First-principles data

At the GGA-PBEsol level, C3TaTi2 (P-6m2, hexagonal) shows a N(E) within ~0.4 eV of EF of 0.267 states/eV per atom.